DFT results

Compound	Space group	Functional	Remark	Result	experiment
CdHgSSe3Zn2	Pm	PBEsol	-	density 6.060 g/cm³; mean distance to the nearest neighbour 2.457 Å; lattice constant a 7.059 Å; lattice constant b 4.083 Å; lattice constant c 7.172 Å; β of the conventional cell 109.1 °	-
pyrochlore La2O7Ti2	-	PBEsol	-	density 5.788 g/cm³; mean distance to the nearest neighbour 2.055 Å; lattice constant a 10.37 Å; mean distance from Ti to its 6 nearest neighbours 1.983 Å	La2O7Ti2 (P21): density 5.6 g/cm³
Mg2S3Te3Zn4	Cm	r2SCAN	-	density 4.331 g/cm³; mean distance to the nearest neighbour 2.448 Å; lattice constant a 7.177 Å; lattice constant b 12.43 Å; lattice constant c 6.781 Å; β of the conventional cell 90.16 °	-
AlInMg5	C2/m	PBE	-	density 2.785 g/cm³; mean distance to the nearest neighbour 2.917 Å; lattice constant a 15.60 Å; lattice constant b 6.143 Å; lattice constant c 7.353 Å; β of the conventional cell 117.0 °	-
CdHg2S4Zn	P-42m	PBE	-	density 5.905 g/cm³; mean distance to the nearest neighbour 2.454 Å; lattice constant a 5.834 Å; lattice constant c 5.843 Å; mean distance from Hg to its 4 nearest neighbours 2.592 Å; mean distance from Zn to its 4 nearest neighbours 2.378 Å	-
HfTiO4	Pmmm	r2SCAN	-	density 7.002 g/cm³; mean distance to the nearest neighbour 2.001 Å; lattice constant a 3.098 Å; lattice constant b 6.649 Å; lattice constant c 6.685 Å; mean distance from Hf to its 6 nearest neighbours 2.050 Å	HfTiO4 (Pbcn): density 7.21 g/cm³
K3NaTe2O8	P-3m1	PBEsol	-	density 3.548 g/cm³; mean distance to the nearest neighbour 2.043 Å; lattice constant a 6.060 Å; lattice constant c 7.703 Å; mean distance from Te to its 4 nearest neighbours 1.835 Å	-
ZnCdTe2	P-4m2	PBEsol	-	density 5.782 g/cm³; mean distance to the nearest neighbour 2.688 Å; mean distance from Zn to its 4 nearest neighbours 2.651 Å; mean distance from Cd to its 4 nearest neighbours 2.799 Å	-
Si3GeAs4O2	P1	PBEsol	-	density 4.047 g/cm³; mean distance to the nearest neighbour 1.963 Å; lattice constant a 6.056 Å; lattice constant b 6.079 Å; lattice constant c 6.150 Å; mean distance from Si to its nearest neighbour 1.669 Å	-
Al2InGaTe4	I222	PBEsol	-	density 5.694 g/cm³; mean distance to the nearest neighbour 2.844 Å; lattice constant a 6.804 Å; lattice constant b 8.007 Å; lattice constant c 8.017 Å; mean distance from In to its 4 nearest neighbours 2.816 Å	-
C2Li3NaO6	C2/m	PBE	doubtful	density 1.965 g/cm³; lattice constant a 9.677 Å; lattice constant c 5.850 Å; β of the conventional cell 91.26 °; mean distance from Na to its 6 nearest neighbours 2.359 Å	-
chalcopyrite As2GeMg	-	PBE	-	density 4.011 g/cm³; mean distance to the nearest neighbour 2.515 Å; lattice constant a 6.020 Å; lattice constant c 11.28 Å; mean distance from As to its 4 nearest neighbours 2.555 Å	-
Nb5O4S4Ta	Pm	PBE	-	density 5.878 g/cm³; mean distance to the nearest neighbour 2.241 Å; lattice constant a 8.999 Å; lattice constant b 3.156 Å; lattice constant c 9.148 Å; β of the conventional cell 114.4 °	-
Ta3NbAsP3	Cm	r2SCAN	-	density 10.30 g/cm³; mean distance to the nearest neighbour 2.539 Å; lattice constant a 11.98 Å; lattice constant b 3.347 Å; lattice constant c 6.737 Å; β of the conventional cell 106.4 °	-
Ge3S5Se	C2	PBE	-	density 2.750 g/cm³; mean distance to the nearest neighbour 2.265 Å; lattice constant a 11.40 Å; lattice constant b 8.454 Å; lattice constant c 12.78 Å; β of the conventional cell 116.4 °	-
chalcopyrite BeP2Sn	-	PBE	-	density 3.913 g/cm³; mean distance to the nearest neighbour 2.283 Å; lattice constant a 5.429 Å; lattice constant c 10.92 Å; mean distance from Be to its 4 nearest neighbours 2.197 Å	-
TaPb2SiGe4	P-42m	PBE	-	density 6.753 g/cm³; mean distance to the nearest neighbour 2.543 Å; lattice constant a 6.153 Å; lattice constant c 5.936 Å; mean distance from Pb to its 4 nearest neighbours 2.787 Å; mean distance from Ta to its 4 nearest neighbours 2.552 Å	-
Pd5Pt3Se8	P1	PBEsol	-	density 9.330 g/cm³; mean distance to the nearest neighbour 2.430 Å; lattice constant a 6.706 Å; lattice constant b 6.710 Å; lattice constant c 6.918 Å; mean distance from Pd to its 4 nearest neighbours 2.440 Å	-
In2PSb	P-4m2	PBEsol	-	density 5.327 g/cm³; mean distance to the nearest neighbour 2.642 Å; mean distance from P to its 4 nearest neighbours 2.597 Å; mean distance from Sb to its 4 nearest neighbours 2.779 Å	-
Be10CdO12Zn	P1	PBE	-	density 3.925 g/cm³; mean distance to the nearest neighbour 1.676 Å; lattice constant a 5.389 Å; lattice constant b 5.389 Å; lattice constant c 7.686 Å; mean distance from Zn to its 4 nearest neighbours 1.964 Å	-
CaMg5O12W2	P-1	r2SCAN	-	density 5.499 g/cm³; mean distance to the nearest neighbour 1.953 Å; lattice constant a 5.227 Å; lattice constant b 5.366 Å; lattice constant c 7.778 Å; mean distance from Ca to its 6 nearest neighbours 2.305 Å	-
AlGa2In3N6	P31m	LDA	-	density 6.411 g/cm³; mean distance to the nearest neighbour 1.952 Å; lattice constant a 5.723 Å; lattice constant c 5.432 Å; mean distance from Al to its 4 nearest neighbours 1.926 Å; mean distance from Ga to its 4 nearest neighbours 1.986 Å	-
CdO8Ti3Zn	R3m	r2SCAN	-	density 4.766 g/cm³; mean distance to the nearest neighbour 1.966 Å; lattice constant a 6.036 Å; lattice constant c 14.89 Å; mean distance from Zn to its 4 nearest neighbours 2.013 Å; mean distance from Cd to its 4 nearest neighbours 2.120 Å	-
In2Ga2AsSc3N8	Pm	r2SCAN	-	density 5.214 g/cm³; mean distance to the nearest neighbour 2.032 Å; lattice constant a 6.147 Å; lattice constant b 3.509 Å; lattice constant c 10.20 Å; β of the conventional cell 90.31 °	-
V3Al3BiSb2	C2	PBE	-	density 7.170 g/cm³; mean distance to the nearest neighbour 2.762 Å; lattice constant a 5.087 Å; lattice constant b 8.781 Å; lattice constant c 7.117 Å; β of the conventional cell 90.19 °	-
CGe2PbSi2	Cm	r2SCAN	-	density 5.807 g/cm³; mean distance to the nearest neighbour 2.218 Å; lattice constant a 17.12 Å; lattice constant b 3.630 Å; lattice constant c 7.936 Å; β of the conventional cell 102.7 °	-
AlAs4GaIn4P2	P1	PBEsol	-	density 5.021 g/cm³; mean distance to the nearest neighbour 2.457 Å; lattice constant a 7.176 Å; lattice constant b 7.190 Å; lattice constant c 7.198 Å; mean distance from Ga to its 4 nearest neighbours 2.442 Å	-
SiGe4C7	Cm	r2SCAN	-	density 4.668 g/cm³; mean distance to the nearest neighbour 1.745 Å; lattice constant a 13.26 Å; lattice constant b 2.858 Å; lattice constant c 7.697 Å; β of the conventional cell 100.9 °	-
bct In	-	PBEsol	-	density 7.475 g/cm³; mean distance from In to its 12 nearest neighbours 3.315 Å	density 7.31 g/cm³ (distorted ccp)
GeHfO8Zr2	I-4	PBEsol	-	density 7.201 g/cm³; mean distance to the nearest neighbour 1.939 Å; lattice constant a 4.988 Å; lattice constant c 10.41 Å; mean distance from Ge to its 4 nearest neighbours 1.785 Å; mean distance from Hf to its 4 nearest neighbours 2.027 Å	-
Hf2N4Ti5Zr	Amm2	PBEsol	-	density 7.759 g/cm³; mean distance to the nearest neighbour 2.101 Å; lattice constant a 6.198 Å; lattice constant b 6.947 Å; lattice constant c 7.392 Å; mean distance from Zr to its 3 nearest neighbours 2.226 Å	-
AsGa5N4	Cm	PBE	-	density 5.829 g/cm³; mean distance to the nearest neighbour 2.027 Å; lattice constant a 11.23 Å; lattice constant b 3.368 Å; lattice constant c 8.322 Å; β of the conventional cell 119.8 °	-